CaPd6Bi2 (space group P-3m1) / r2SCAN meta-GGA / spectral width of the hyperbolic regime 0.00 eV / average interband ε₂ between 800 and 2500 nm 28
ordered Ta₀.₈Nb₀.₂Se₂ (space group R3m) / r²SCAN+rVV10 / m(Nb) 0.55 Bohr magnetons
intermetallic LaPd₂Ag (space group R3̄m) / r2SCAN meta-GGA / color coordinate L* 74 / CIELAB a* 4 / CIELAB b* 1 / CIELAB chroma C* 4
intermetallic SrPdIn₂Sn (space group I4mm) / r2SCAN meta-GGA / modulus of rigidity (G) 23.6 GPa / elastic modulus (E) 62.7 GPa / Poisson coefficient 0.33 / mass per unit volume 7.01 g cm⁻³ / K 59.1 GPa / universal anisotropy 0.36
LiCoSe₂O₈ (space group C2/m) / r²SCAN+U / Se–O nearest-neighbor distance 1.60 Å / Co–O nearest-neighbor distance 1.94 Å / Li–O nearest-neighbor distance 1.98 Å
manganese germanide Mn₅Ge₃ (space group P6₃/mcm) / r2SCAN meta-GGA / Mn–Ge nearest-neighbor distance 2.48 Å / nearest-neighbour spacing d(Mn–Mn) 2.50 Å
intermetallic La₂Ni₂In (space group Cmmm) / r2SCAN meta-GGA / D(EF) 0.65 per eV per atom
Sc5As2 (space group C2/c) / r2SCAN meta-GGA / D(EF) 0.80 per eV per atom
rubidium dysprosium thulium selenide Rb₂DyTmSe₄ (space group P2/m) / r²SCAN+rVV10 shifted to the HSE06 gap / long-wavelength index of refraction 2.27 / high-frequency dielectric constant 5.15 / refractive index n (λ = 589 nm) 2.41 / double refraction at long wavelengths 0.102 / birefringence at 589 nm 0.141 / direct absorption onset at α = 1 μm⁻¹ 3.52 eV
cesium phosphide Cs₂P₃ (space group Fmmm) / r²SCAN+rVV10 / pressure derivative of the band gap -40.3 meV/GPa / calculated ∂Eg/∂(ln V) 0.70 eV / calculated direct-gap volume deformation potential aV 0.70 eV / K 17.4 GPa
Ta2FeCoIr2Zn2 (space group P-4m2) / r2SCAN meta-GGA / Zn NQCC (absolute value) 1.07 MHz / highest Zn NQR frequency 0.309 MHz
intermetallic Hf₆TiIn (space group P4/mmm) / r2SCAN meta-GGA / unscreened intraband plasma energy 2.70 eV / smallest principal Drude plasma energy ħω_p 2.41 eV / position of the lowest plasmon resonance 17.20 eV / plasmonic FOM (−Re ε/Im ε) at 633 nm 0.22 / absorptance averaged over the solar spectrum in the opaque limit 39 % / daylight transmission at 10 nm thickness 22 %
C₅H₆O₄Zn (space group P2/c) / r²SCAN+rVV10 shifted to the HSE06 gap / long-wavelength index of refraction 1.61 / high-frequency dielectric constant 2.61 / refractive index n (λ = 589 nm) 1.63 / double refraction at long wavelengths 0.091 / birefringence at 589 nm 0.095 / Abbe number (νd) 62
intermetallic Cs₂MgSn (space group Cmcm) / r²SCAN shifted to the HSE06 gap / calculated absorption edge offset above Eg 0.43 eV / direct absorption onset at α = 10 μm⁻¹ 1.53 eV / α at 589 nm (direct transitions only) 49 per μm / ideal PCE at 0.5 μm absorber thickness (direct transitions only) 19.0 %
intermetallic Rh₆IrPt (space group P4/mmm) / r2SCAN meta-GGA / 11 component of the elastic stiffness tensor in Voigt notation 461 GPa / 12 component of the elastic stiffness tensor in Voigt notation 211 GPa / 13 component of the elastic stiffness tensor in Voigt notation 209 GPa / 33 component of the elastic stiffness tensor in Voigt notation 457 GPa / 44 component of the elastic stiffness tensor in Voigt notation 191 GPa / 66 component of the elastic stiffness tensor in Voigt notation 203 GPa
intermetallic La₂AgAl₇ (space group P4̄m2) / r2SCAN meta-GGA / absorption cross section per unit volume of a small sphere in water from 400 to 700 nm 12 μm²/μm³ / absorption cross section per unit volume of a small sphere in water from 700 to 1350 nm 3.8 μm²/μm³